{"compound": "Lu2VAsS8", "space_group": "I-4m2, No. 119", "method": "PBEsol", "effective mass of electrons [m_e]": 0.64}
{"compound": "Hf2PtNiSn2", "space_group": "R3m", "method": "PBEsol", "effective mass of electrons [m_e]": 0.78}
{"compound": "AlGa2B3P6", "space_group": "Cm, No. 8", "method": "PBE", "remark": "doubtful", "effective mass of electrons [m_e]": 0.33}
{"compound": "Ge2SSe", "space_group": "P21/m", "method": "rev-vdW-DF2", "effective mass of electrons [m_e]": 0.25}
{"compound": "Al4AsP3", "space_group": "P-43m", "method": "PBEsol", "effective mass of electrons [m_e]": 0.29}
{"compound": "Hf2SnS6", "space_group": "C2/m", "method": "r2SCAN+D3(BJ)", "effective mass of electrons [m_e]": 0.60}
{"compound": "InGa3N4", "space_group": "Cm, No. 8", "method": "PBEsol", "effective mass of electrons [m_e]": 0.12}
{"compound": "Sb2SSeTe", "space_group": "P2_1/m, No. 11", "system": "two-dimensional crystal, 2-layer slab", "method": "PBE+D3(BJ)", "effective mass of electrons [m_e]": 0.12}